{"compound": "interstitial C near the interfaces of SiO2 on 4H-SiC(0001) and (000-1)", "system": "4.5 Å deep in a-SiO2 on C-face 4H-SiC (000-1), interface 2, bonded to 1 O and 1 Si in charge state +2, to 1 O and 2 Si in charge state -2", "method": "DFT-HSE06", "remark": "one site in one model; includes a wider rearrangement of the stack; its rebonding leaves an atom further out short of a bond; involves a charge that breaks a bond of the interface's own; not converged with the cell's size; this method missed its lab check", "effective correlation energy U (charge 0) [eV]": 2.61, "effective correlation energy U (charge -1) [eV]": 0.73}
{"compound": "SiHCl3 on fluorinated TiO2(101) (anatase) carrying 5.2 terminal F and 5.2 bridging F per square nanometre", "system": "molecularly adsorbed at 0.86 per nm²", "method": "r2SCAN+rVV10", "net Bader charge on the adsorbate [e]": 0.04, "vacuum level shift on adsorption [eV]": -0.28}
{"compound": "Re", "space_group": "No. 194", "system": "tensile loading in the [2-1-10] direction, uniaxial stress state", "method": "DFT-r2SCAN", "remark": "not checked against measurements; in r2SCAN the structure is unstable, or nearly so, even before it's strained; the structure may change to another form before the highest stress; earlier instabilities weren't tested", "engineering tensile strain at the peak stress [%]": 14.2}
{"compound": "one adsorbed Ga atom on an Mo(110) substrate", "method": "DFT-PBEsol", "remark": "the same calculation in r2SCAN+rVV10 missed its lab check on barriers", "hopping diffusion barrier in the easiest direction [eV]": 0.430}
{"compound": "amorphous oxide with a metal composition of In:Ga:Zn = 1:3:6", "system": "O atom (bonded to 1 In and 3 Zn; 3.55 Å from the defect) at interstitial H (charge -1; as H on metal; nearest metals Zn at 1.7 Å, Zn at 1.9 Å, Zn at 2.0 Å, Zn at 3.1 Å and Zn at 3.4 Å)", "method": "HSE06 on r2SCAN geometries", "remark": "such values missed their lab check; a learned potential made the glass; usually not the lowest form at this charge; includes a lasting rearrangement of the glass", "quadrupole coupling C_Q of ¹⁷O [MHz]": 4.57}
{"compound": "amorphous Ga-Zn oxide (Ga:Zn = 1:5)", "system": "H atom (of a hydroxyl; nearest O at 0.969 and 2.77 Å; its O has Ga at 1.93 Å (which has 4 O), Zn at 2.07 Å (4 O), Zn at 2.31 Å (5 O)) at interstitial H (charge +1; as a hydroxyl; nearest metals Ga at 2.5 Å, Zn at 2.6 Å, Zn at 2.9 Å, Zn at 2.9 Å and Zn at 3.0 Å)", "method": "HSE06 on r2SCAN geometries", "remark": "such values missed their lab check, which had only other elements; a learned potential made the glass", "quadrupole coupling C_Q of ²H [MHz]": 0.295, "field-gradient asymmetry η": 0.04}
{"compound": "amorphous Ga2O3", "system": "H atom (neighbours Ga at 1.60 Å (which has 3 O), Ga at 1.74 Å (4 O); nearest O at 2.27 and 2.65 Å) at an O vacancy holding two H (charge +2; as one H on metal and a hydroxyl; the missing O was bonded to 3 Ga; nearest metals Ga at 1.8 Å, Ga at 1.9 Å, Ga at 2.3 Å, Ga at 3.0 Å and Ga at 3.7 Å)", "method": "LAK on r2SCAN geometries", "remark": "such values missed their lab check, which had only other elements; a learned potential made the glass", "quadrupole coupling C_Q of ²H [MHz]": 0.101, "field-gradient asymmetry η": 0.24}
{"compound": "regular Si–O bond near the interface between amorphous SiO2 and amorphous Al2O3 on top of it", "system": "0.4 Å into the amorphous Al2O3 from interface 1, total charge 0, reaction: Si-O + HF → Si-F + H-O", "method": "HISS", "remark": "one path at one site in one model; an end point may not be fully relaxed; the path dips below its start; not checked against measurements", "forward barrier [eV]": 1.96, "reaction energy (final less initial state) [eV]": 1.12}
{"compound": "AlN(0001), with OH on three in four of the top Al atoms and H2O on the rest", "system": "C atom (in C2H3O2; bonded to 2 O and C) of reacted acetic acid (split into C2H3O2 (on Al) and H (on O)), coverage 1.00 per nm²", "method": "r2SCAN on r2SCAN+rVV10 geometries", "remark": "the slab has an unscreened polarization field; the surface is metastable, as it has a lower form; other products may be lower", "Bader charge of C (ground state) [e]": 1.64}
{"compound": "zinc- and silicon-codoped wurtzite AlN, with 16.7% and 16.7% of cation sites occupied, respectively", "system": "(0001) film, -3% biaxial strain, Al32Zn8Si8N48 SQS cell, homogeneous polarization switching via the h-BN-like structure", "method": "HSE06 on r2SCAN+rVV10 geometries", "theoretical band gap (at the transition state) [eV]": 3.37}
{"compound": "Ga-Zn-O in the amorphous phase (Ga:Zn at. ratio 1:1)", "system": "O atom (bonded to 2 Ga and 1 Zn; 2.68 Å from the defect) at interstitial H (charge -1; as H on metal; nearest metals Ga at 1.6 Å, Ga at 2.5 Å, Zn at 2.7 Å, Ga at 2.8 Å and Zn at 3.0 Å)", "method": "DFT-r2SCAN", "remark": "such values missed their lab check; a learned potential made the glass; usually not the lowest form at this charge; includes a lasting rearrangement of the glass; the sign means little, as η is near 1", "quadrupole coupling C_Q of ¹⁷O [MHz]": -5.52, "field-gradient asymmetry η": 0.92}
{"compound": "α-GaN", "system": "complex of Ga-site Ca and Ga-site B, charge 0, spin 1/2, about Cs symmetry, nucleus: Ca with 4 N at 2.22 to 2.29 Å, part of the defect, 3.14 Å from the atom with the most spin", "method": "PBEsol on HSE06 geometries", "remark": "the isotropic part lacks core polarization", "isotropic ⁴³Ca hyperfine coupling a [MHz]": -0.26, "axial ⁴³Ca hyperfine coupling b (A∥ = a + 2b) [MHz]": -0.31}
{"compound": "the reaction cyclo[CH(SiI2)CHCHCHCH]* → cyclo[CH(SiI)CHCHCHCH]* + I* on Co/Si-terminated CoSi2(110)", "method": "RPBE//rev-vdW-DF2", "remark": "no saddle, as the path falls straight to the products; the top lies below the separated reactants or products", "energy of the proposed path's top above the adsorbed reactant [eV]": -0.24}
{"compound": "α-cristobalite SiO2(101) with 4.9 single silanols per nm²", "system": "band of the Si-O stretch of OH bonded to Si (mixed with the bend of OH bonded to Si; motion of the slab's own bonds; 6 modes per cell) at the reacting site before the step O-H* + SiMe3(OMe) → O-SiMe2(OMe)* + CH4, 1.6 nm² cell", "method": "r2SCAN+rVV10", "remark": "such values missed their lab check in r2SCAN+rVV10", "harmonic wavenumber (intensity-weighted mean) [cm-1]": 916, "harmonic wavenumber with D in place of H [cm-1]": 879}
{"compound": "bare Ir(111) surface", "system": "surface Ir atom (bonded to 9 Ir, and to Al of the adsorbate; level with the adsorbate-free surface's top heavy atom; one of 2 alike) beside the adsorbed product of the step AlMe2(OiPr) → AlMe(OiPr)* + Me*, 0.98 nm⁻² coverage", "method": "r2SCAN ΔSCF on r2SCAN+rVV10 geometries", "remark": "its lab check passed, but had no case like this; the product may have lower forms", "core-level Ir 4f7/2 binding energy (from the Fermi level, calibrated to one measured line) [eV]": 60.25, "core-level Ir 4f7/2 binding-energy shift (relative to the substrate's own line) [eV]": -0.55, "initial-state part of the Ir 4f7/2 shift (relative to the substrate's own line) [eV]": -0.64, "final-state (screening) part of the Ir 4f7/2 shift (relative to the substrate's own line) [eV]": 0.09}
{"compound": "a Si vacancy with added 3 H near the interface of Si3N4 on Si(001)", "system": "1.2 Å into the Si from interface 1", "method": "DFT-r2SCAN", "remark": "one site in one model; includes a wider rearrangement of the stack; its rebonding leaves an atom further out short of a bond; a nearby site is lower; a lower state of another sort isn't counted; its depth differs with its charge; not checked against measurements", "binding energy (positive if bound) relative to 3 free H atoms (Fermi level at the VBM of Si) [eV]": 8.32}
{"compound": "step in which adsorbed NH3 and adsorbed O react to give adsorbed NH2 and adsorbed OH on Si/Ti-terminated Ti5Si3(0001)", "method": "rev-vdW-DF2", "remark": "not checked against measurements; the program warned about an electronic state; an adsorbed atom has sunk below the surface", "reaction energy (each species adsorbed separately) [eV]": 0.80}
{"compound": "a regular Si-O bond near the interface of HfO2/nitrided SiO2 on Si(001)", "system": "1.4 Å into the amorphous SiO2 from interface 2, the first interface of SiO2 with HfO2, total charge 0, reaction: among the atoms of Si-O + a free H atom, a step that breaks Hf-O and Hf-O and forms Hf-O, Hf-O, Hf-O and O-H", "method": "LC-ωPBE", "remark": "one path at one site in one model; a more direct path may be much lower; the path may cross electronic states; may include a change elsewhere in the stack; not checked against measurements", "forward barrier [eV]": 1.30}
{"compound": "Ti2CN", "space_group": "I41/amd", "system": "Ni on N's site, an ordered alloy", "method": "DFT-r2SCAN", "remark": "not checked against measurements", "solution energy (against bulk Ni and N2) [eV]": 5.65}
{"compound": "gaseous BMe2(NC4H8)", "system": "name: dimethyl(pyrrolidino)borane", "method": "ωB97X-D3(BJ)", "B-C distance (center to ligand) [Å]": 1.589, "B-N distance [Å]": 1.402, "C-B-C angle [degrees]": 120, "C-B-N angle [degrees]": 120}
{"compound": "AlSc", "space_group": "No. 221", "system": "Sn impurity, chemical potentials bounded by the elemental phases or spontaneous vacancy formation, competing compounds not considered", "method": "PBEsol on r2SCAN geometries", "remark": "the same calculation in r2SCAN missed its lab check; this route is in doubt", "equilibrium activation energy of diffusion by Al vacancies, from its most stable site (Sc-rich) [eV]": 2.96, "equilibrium activation energy of diffusion by Al vacancies, from its most stable site (Al-rich) [eV]": 3.89}
{"compound": "the reaction Al(CH3)* + H* → Al* + CH4* on Al/Cu-terminated θ-CuAl2(101)", "method": "harmonic transition-state theory on optB88-vdW//rev-vdW-DF2", "remark": "the same calculation in rev-vdW-DF2 missed its lab check on barriers", "log10 of the forward rate constant in s⁻¹ (200 °C, per site at unit coverages)": -5.0, "log10 of the forward rate constant in s⁻¹ (300 °C, per site at unit coverages)": -1.9, "log10 of the forward rate constant in s⁻¹ (400 °C, per site at unit coverages)": 0.3, "log10 of the backward rate constant in s⁻¹ (300 °C, per site at unit coverages)": -3.5}
{"compound": "In-site-doped InSb (F-43m) with 4.5×10²⁰ Pb atoms per cm³ (3.12% of that sublattice)", "system": "periodically arranged neutral dopants, cell fixed to the undoped r2SCAN+rVV10 one", "method": "DFT-r2SCAN", "remark": "not checked against measurements", "mean linear lattice strain if the cell were freed [%]": 0.225, "linear lattice strain per dopant density [Å³]": 4.98, "theoretical change in the band gap from the dopants' lattice strain alone [eV]": -0.041}
{"compound": "bare W(211)", "system": "recoil ejection of W from the surface, kick along the outward normal to the W atom, which has 8 W-W bonds to the surface and is outermost, 0.98 nm² cell at 0 K", "method": "r2SCAN molecular dynamics", "remark": "this method missed its lab check on differences between elements' cohesive energies; the free atom's calculated spin isn't the real one's", "threshold recoil energy [eV]": 10.3, "ratio of the threshold recoil energy to the frozen-atom removal energy": 1.07}
{"compound": "amorphous oxide with a metal composition of In:Ga:Zn = 1:2:1", "system": "O atom (bonded to 2 Ga and 1 Zn at 1.83 to 1.96 Å), quenched structure 8, no defects", "method": "r2SCAN with semicore states", "remark": "such values missed their lab check; a learned potential made the glass", "quadrupole coupling C_Q of ¹⁷O [MHz]": 5.05}
{"compound": "CdI2-type HfS2", "system": "Hf-site Ba", "method": "DD-RSH-CAM", "remark": "a lower state may be missing", "transition level above valence band (0/-2) [eV]": 1.53, "transition level below conduction band (0/-2) [eV]": 0.54}
{"compound": "interstitial O near the interface of Al2O3 on 4H-SiC(0001)", "system": "5.2 Å into the amorphous Al2O3 from interface 2, the C face, (000-1), of 4H-SiC against Al2O3, bonded to 2 Al at charge 0, bonded to 3 Al at charge -2, Fermi level at the VBM of 4H-SiC, against O2 molecules", "method": "HISS", "remark": "one site in one model; not checked against measurements", "formation energy (charge -1) [eV]": 1.80}
{"compound": "amorphous oxide with a metal composition of In:Ga:Zn = 2:3:1", "system": "O atom (neighbours Ga at 1.95 Å (which has 5 O), In at 2.18 Å (6 O), In at 2.18 Å (6 O), In at 2.32 Å (5 O)), undefected host, quenched structure no. 4, broadening width 1 eV, energies corrected to reproduce the experimental peak in ZnO", "method": "LAK with a full core hole on r2SCAN geometries", "remark": "such values missed their lab check; a learned potential made the glass", "onset of the O K-edge absorption (where the cross-section reaches 0.25 Mb) [eV]": 531.85, "centroid of the O K-edge absorption (over 528 to 548 eV) [eV]": 538.55, "peak energy of the O K-edge absorption (1st of 3 peaks) [eV]": 533.3, "peak energy of the O K-edge absorption (2nd of 3 peaks) [eV]": 539.0, "peak energy of the O K-edge absorption (3rd of 3 peaks) [eV]": 544.6}
{"compound": "α-Al2O3", "space_group": "R-3c", "system": "Ge on Al's site next to Mg on Al's site, charge -1, spin 1/2, about C3 symmetry, nucleus: Al with 6 O at 1.84 to 1.99 Å, 3.5 Å from the atom with the most spin, mean of 3 alike", "method": "r2SCAN on HSE06 geometries", "remark": "this charge is never the stable one", "quadrupole coupling eQVzz/h of ²⁷Al [MHz]": 2.18, "net spin on the atom (in its Voronoi cell) [electrons]": 0.002}
{"compound": "freestanding ZrO2 membrane with (111) faces and 6 cation layers, derived from the polar oIII polymorph (Pca2_1)", "system": "Ps ∥ c, OH⁻-covered positive face and H⁺-covered negative face (1 each), 2 La on Zr and 1 V_O per 46 Å² cell, dopants in the surface cation layer under the H⁺", "method": "PBEsol on r2SCAN+rVV10 geometries", "remark": "the same calculation in r2SCAN+rVV10 missed its lab check; includes a lasting rearrangement of the host; the doped film is only metastable with the dopants in the middle", "segregation energy from the film's middle (negative if favorable) [eV per La]": -0.991}
{"compound": "cleavage of the Hf–O bond by HF in water for the Hf(OH)3-OHf(OH)3 cluster model of HfO2", "system": "with 2 extra explicit water molecules and 1 M etchant, route where the new group first attaches to the metal", "method": "ωB97M-V/SMD//B3LYP-D4", "remark": "this method missed its lab check; the change with temperature is unreliable; the metal has fewer neighbors than in many solids, so may react far more easily than its film; the metal may hold too few waters; ωB97M-V's barriers on metals are below measured ones; forms with a further bridge, which can be much lower, were left out", "Gibbs energy barrier at 80 °C (largest rise from the reactants or any minimum reached first) [kJ/mol]": 53.9, "log10 of the Eyring rate per bond in s⁻¹ (80 °C, 1 mol/L of etchant)": 4.9}
{"compound": "tetragonal TiBaO3", "system": "Ti-site Gd", "method": "DD-RSH-CAM", "remark": "the perfect host is probably unstable at 0 K; set by a bond between the host's own atoms, which hardly bind the guest; this method missed its lab check; 4f levels left out", "transition level above valence band (+1/-1) [eV]": 1.01, "transition level below conduction band (+1/-1) [eV]": 3.30}